Calculated properties

Crystal; Symmetry; Method; Shear modulus (Hill average) [GPa]; Young's modulus (Hill average) [GPa]; Poisson's ratio (Hill average); Longitudinal speed of sound in a polycrystal [km/s]; Transverse speed of sound in a polycrystal [km/s]; Elastic Debye temperature [K]
ScMoO4F; C2/m, No. 12; PET-OMAD-S (machine-learned potential); 9.68; 26.04; 0.345; 3.617; 1.759; 228.9